crystal  symmetry  system  theory  remark  result
BiTiOsO₆  Pna2₁, #33  -  DFT-HSE06  -  formation energy -1.75 eV per atom
La₂MgTe₄  Fd-3m, #227  -  r2SCAN+rVV10  -  formation energy -1.53 eV per atom
RbU₂O₆  P4mm, #99  -  r2SCAN+U  -  formation energy -3.14 eV per atom
FeVO3  R32  start: HSE06  spin-polarised G₀W₀@HSE06  -  margin from the conduction edge up to the lowest empty d level by G0W0 from HSE06 0.00 eV
Bi₂PoTe₂  R-3m, #166  start: HSE06  G₀W₀@HSE06 with spin-orbit coupling  -  margin of the class by G0W0 0.21 eV; inversion energy by G0W0 (negative if inverted) -0.74 eV; lasting inversion energy by G0W0 -0.21 eV
Sr₂NiO₄  I4/mmm, #139  -  DFT-r2SCAN  the magnetic order is undecided  largest atomic moment 0.52 μB; magnetisation 0.08 T; size of the spin polarisation at Fermi level 76 %; lead of parallel spins over the best other order 1 meV per magnetic atom
Ta₃WCoNi₃B₄  Pm, #6  -  DFT-r2SCAN  -  shear modulus 193 GPa; Young's modulus 477 GPa
Ca₃Nb₄O₁₂F₂  R-3m, #166  -  G₀W₀@r2SCAN  -  calculated excess of the least direct gap over the band gap by G0W0, before the exciton 0.33 eV
Cs₄Ag₂VPS₈  P1, #1  -  DFT-HSE06  -  formation energy -0.98 eV per atom
AgPtAuO₂  P2/m, #10  -  DFT-r2SCAN  -  formation energy -0.37 eV per atom
Nb₂PdSn₂  Pnma, #62  -  DFT-r2SCAN  the magnetic order is undecided  net magnetic moment 0.10 μB per atom
ScWCu₂C  C2/m, #12  -  DFT-r2SCAN  -  formation energy -0.23 eV per atom
Al₂NbVTe₆  P1, #1  -  r2SCAN+rVV10  -  formation energy -0.46 eV per atom
LaPd₆Si₃  P4/mmm, #123  -  DFT-r2SCAN  -  volume 17.7 Å³ per atom
Ti3H2Se3  P-62m  double counting: fixed, bands: r2scan, kelvin: 600  r2SCAN+DMFT at 600 K with a fixed double counting  -  magnetic ions' share of the states at the poorer edge of the gap by DMFT, taken as 0 if there is no gap or a wide band sets it 0.00 %
SbSiTe₄  P3, #143  -  r2SCAN+rVV10  -  density 5.64 g/cm³; energy above competing phases 22 meV/atom; cohesive energy 3.03 eV/atom; states at Fermi level 0.08 per eV per atom
Tl₂TeO₆  P321, #150  gap: HSE06, wavelength: 589, thickness: 500  r2SCAN+rVV10  -  calculated Kane energy of the transition across the least direct gap 0.00 eV
Fe₃Ni₂N  C2/m, #12  -  DFT-r2SCAN  -  volume 10.6 Å³ per atom
Mn₂MoO₆  Aea2, #41  -  r2SCAN+U  -  density 4.52 g/cm³; energy above competing phases 133 meV/atom
Rb6Ba2CaI12  R-3  -  diffusion Monte Carlo on cohesion (with LDA's fixed nodes)  -  cohesive energy by diffusion Monte Carlo 3.14 eV per atom
YTi₁₅O₂₄  R-3, #148  double counting: following, bands: r2scan, kelvin: 600  r2SCAN+DMFT at 600 K, paramagnetic  -  paramagnet's largest lasting local moment along one axis by DMFT 0.95 μB; largest instantaneous local moment along one axis by DMFT 1.31 μB
SrYGaTe₄  P-31m, #162  -  DFT-r2SCAN  -  formation energy -1.30 eV per atom
AuGa3O6  P2/m  -  DFT-r2SCAN  -  formation energy -1.57 eV per atom
Ca₂(CN₂)Cl₂  C2/m, #12  -  DFT-HSE06  -  calculated band gap 6.00 eV
V₄WO₉  P-1, #2  -  r2SCAN+U  -  largest atomic moment 1.51 μB; magnetisation 0.13 T; lead of parallel spins over the best other order -34 meV per magnetic atom
V₅O₁₂  P2₁/c, #14  -  r2SCAN+U  -  density 2.97 g/cm³; energy above competing phases 28 meV/atom
Ac₂Mo₂O₇  I4₁/a, #88  -  r2SCAN+U  -  bulk modulus 173 GPa
LaSc₃Si₃  Cc, #9  -  DFT-r2SCAN  the magnetic order is undecided  largest atomic moment 0.19 μB; magnetisation 0.03 T; size of the spin polarisation at Fermi level 13 %
CsBeVS₃  P2₁/m, #11  -  DFT-HSE06  -  calculated band gap 2.05 eV
Fe2CuAuP2  P21/m  -  r2SCAN+rVV10  -  formation energy -0.16 eV per atom
SrCuC  P-1, #2  -  DFT-r2SCAN  -  formation energy -0.08 eV per atom
Al₃Si  Pmma, #51  -  DFT-r2SCAN  -  net magnetic moment 0.00 μB per atom